Simulation summary

OFR2 predicts that Ti2Rh4SiGe (space group Cmmm) (+0.75% biaxial strain in the (001) plane) has a volume of 13.9 Å³ per atom.
HSE gives La2Co4B2SiGe (space group Amm2) a theoretical band gap of 0.00 eV.
GGA-PBEsol predicts that La2Cu3Si (space group Pmm2) (remark: without LO-TO splitting) has a top optical phonon of 334 cm⁻¹.
HSE predicts that RbKSb2S4 (space group C2) (ε_biax = -0.8% in the (001) plane) has a theoretical band gap of 2.44 eV.
SevenNet-l3i5 (machine-learned potential) predicts that Ga3Al2N2As3 (space group R3m) (using the Ga3Al2N2P3 cell parameters) (remark: without LO-TO splitting) has a top optical phonon of 629 cm⁻¹.
r²SCAN+SOC gives Pd5Sn (space group C2/m) (ε_biax = -1.5% in the (010) plane) a density of states within about 0.2 eV of the Fermi level of 0.573 states/eV per atom.
DFT-LDA predicts that Hf2ZrS2Se4 (space group C2/m) (ε_biax = -3% in the (001) plane) (remark: doubtful: the gap is so narrow that the bands may be crossed or inverted) has a theoretical smallest direct gap of 0.346 eV.
PBEsol+D3(BJ) predicts that InGa3P2Sb2 (space group C2) (remark: doubtful: it includes the strain energy of another functional's geometry) has an energy of formation of -0.15 eV per atom.
HSE gives stannite-type Cu2ZnSnS4 (uniaxial strain ε = +2.25% along [100]) a theoretical band gap of 1.20 eV.
r²SCAN+D3(BJ) gives Y2TeH4 (space group R-3m) (remark: without LO-TO splitting) a top optical phonon of 1156 cm⁻¹.
GGA-PBEsol gives Au2CuSn (space group R3m) (-1% biaxial strain in the (10-10) plane) a density of states within about 0.2 eV of the Fermi level of 0.348 states/eV per atom, a mean Fermi velocity of 9.592 10⁵ m/s and a mean in-plane stress, positive in tension of -0.576 GPa.
PET-OMat-S (machine-learned potential) gives černýite (Cu2CdSnS4) an energy of formation of -0.42 eV per atom.